DFT results

rSCAN predicts that cubic Co7Rh (space group Fm-3m) has a DOS near EF (about ±0.2 eV) of 0.769 states/eV per atom, a spin polarisation near the Fermi level of -63.65 % and a maximum site-projected spin moment of 1.959 Bohr magnetons.
r²SCAN gives rhombohedral ordered Cd0.2Zn0.8S0.4Te0.6 (space group R3m) ((10-10) biaxial strain, ε = -1.6%) a lowest q = 0 optical phonon frequency ν_opt (minus sign if imaginary) of 26.88 1/cm.
HSE12s gives L12 Al3Ti (ε_[110] = +1%, uniaxial) a lowest q = 0 optical phonon frequency ν_opt (minus sign if imaginary) of 266.6 1/cm.
DFT-LDA predicts that anti-CdI2-type Ti2O has a lowest q = 0 optical phonon frequency ν_opt (minus sign if imaginary) of 162.5 1/cm.